| Formula | System | Theory | Remark | EB(Zn 2p3/2) (adsorbate-free surface E_vac = 0, calibrated to one experimental line) [eV] |
|---|---|---|---|---|
| hydroxylated wurtzite ZnO(0001), with 5.6 bridging OH per nm² | surface Zn atom (bonded to 4 O; 1.3 Å below the adsorbate-free surface's top heavy atom; one of 2 alike) beside intact adsorbed MeOH, coverage 0.92 per nm² | r2SCAN ΔSCF on r2SCAN+rVV10 geometries | the slab has an unscreened polarization field; the slab's own field lowers the top's lines by roughly 0.2 eV against the substrate's; its calibration, in a metal, may not carry over; a bond of the surface opens | 1024.37 |
| InGaZnO₄ (amorphous, 6.9 surface OH per nm²) | surface Zn atom (bonded to 4 O, and to F of the adsorbate; 1.3 Å below the adsorbate-free surface's top heavy atom) beside reacted F2 (split into F (on Ga and Zn) and F (on Ga)), coverage 0.86 per nm² | r2SCAN ΔSCF on r2SCAN+rVV10 geometries | its lab check passed, but had no case like this; one small patch, and a learned potential made the glass; the surface is metastable, as it has a lower form; its calibration, in a metal, may not carry over; other products may be lower | 1026.19 |